DFT results

Within rev-vdW-DF2//r2SCAN+rVV10, the etch step HCl(g) → Cl (on 1 Al) + H (on 1 O) (HCl splitting its H-Cl bond, starting over Al and O) on clean α-Al2O3(0001) (in-plane supercell area: 1.37 nm2) (remark: not checked against measurements) is found to have a reaction energy referenced to the separated reactants of -2.06 eV.
an isolated system of one neutral hydrogen atom and one neutral rubidium atom (state: lowest found, energy reference: free atoms) was studied in scalar-relativistic Hartree-Fock (remark: not checked against measurements), where its interatomic potential at 0.6 Å equals 64.41 eV, its interatomic potential at 0.7 Å equals 40.78 eV, its interatomic potential at 0.8 Å equals 26.73 eV, its interatomic potential at 0.9 Å equals 18.32 eV, its interatomic potential at 1 Å equals 13.13 eV and its interatomic potential at 1.1 Å equals 9.694 eV.
the reaction SiH3Br* → SiH2Br* + H* on Mo(110) was studied in harmonic transition-state theory on rev-vdW-DF2 (remark: this method missed its lab check on barriers; it probably has a faster way to split; no saddle was found on the path), where its log10 k_fwd (s⁻¹) at 200 °C equals 13.0, its log10 k_fwd (s⁻¹) at 300 °C equals 13.1, its log10 k_fwd (s⁻¹) at 400 °C equals 13.1, its log10 of the reverse reaction rate per site in s⁻¹ at unit coverages and 300 °C equals 9.6 and its base-10 logarithm of the reactive sticking coefficient at 300 °C equals 0.0.
Si(110) terminated with 1 ML H (one per top Si atom) and loaded with 4.8 HF/nm² (in-plane supercell area: 1.25 nm2) was studied in r2SCAN+rVV10 (remark: a rebuilt layer, which a real surface needn't reach; from a provisional projection), where its mean ICOHP per H–Si bond, added H with 1 Si neighbours equals -6.05 eV and its ⟨ICOBI⟩(H–Si), added H, CN_Si = 1 equals 0.95.
the aqueous cleavage of the Ge-Si bond of Ge(SiH3)(OH)2-SiH3 (a cluster model of SiGe) by water (helped by F⁻) (3 further explicit waters, etchant at 1 mol/L, associative path) was studied in LC-ωPBE-D3(BJ)/SMD//B3LYP-D4 (remark: this method missed its lab check; in ωB97M-V/SMD it lies below a neighboring minimum, so is no barrier from that side), where its free energy at 25 °C of the third activated complex (2 hydrogen transfers) with the separated reactants taken as zero equals 135.4 kJ/mol.
Within CCSD(T) with measured sublimation enthalpies, the reaction IrCp(CO)2(g) + 29/2 H2O2(g) → Ir(s) + 7 CO2(g) + 17 H2O(g) is found to have a Δ_rH(298 K) of -48.96 eV.
The reaction Si-N + H2O → Si-OH + H-N of one molecule with one Si-N bond in amorphous SiBCN network in which 8% of the atoms are hydrogen (simulation cell Si28B24N54C8H10) (at one 1.72 Å bond picked as typical, with the attacked Si bonded to 3 N and 1 C, and the leaving N to 1 B and 2 Si at angles of 108° and 117° to the bond, at the transition state) was studied in r2SCAN+rVV10 (remark: the glass is a bond-switching model; other bonds change too; the attacked bond doesn't fully break), where its imaginary frequency ω_i of the unstable mode in an otherwise rigid glass equals 1337 cm^-1, its Si···N separation of the attacked centre and the leaving atom equals 1.80 Å, its distance between the attacked Si and the O of the molecule equals 2.41 Å, its r(O_mol···H_transferred) equals 1.30 Å and its N(leaving)–H(transferred) distance equals 1.30 Å.
Zr on B's site in cubic BAs (F-43m) was studied in DD-RSH-CAM (remark: this method missed its lab check on levels), where its emission bandwidth at 300 K for hole capture by a center of charge 0 equals 0.27 eV.
Within ωB97M-V//ωB97X-D3(BJ), the gas-phase ion-pair formation e⁻ + IrClBr3 → IrBr3⁺ + Cl⁻ + e⁻ (remark: not checked against measurements; a ground state's spin is unsure) is found to have a thermochemical threshold E_th(0 K) of 7.91 eV.
Within CCSD(T)//PBE0-D3(BJ), the gas-phase reaction Ti(CH2SiMe3)(NMe2)3 → Ti(NMe2)3 + CH2SiMe3 is found to have a bond dissociation enthalpy at 298 K of 299.0 kJ/mol.
an O vacancy near the interface of amorphous Al2O3 on amorphous InGaZn4O7 (0.2 Å into the amorphous Al2O3 from interface 1) was studied in TASK (remark: one site in one model; a nearby site is lower; a lower state of another sort isn't counted; a lower structure may be missing; the same calculation in HSE06 missed its lab check), where its (+2/0) charge transition level above the VBM of amorphous InGaZn4O7 equals 1.81 eV.
The reaction CH3O3S* → CH3O2S* + O* at a full inhibitor layer of methanesulfonic acid (bound by MeSO3H → CH3SO3* + ½ H2; 5.7 per nm²) on clean Ru(0001) (1.57 nm² periodic slab model) was studied in r2SCAN+rVV10 (remark: this method missed its lab check on layers' densities and losses), where its energy barrier equals 1.93 eV.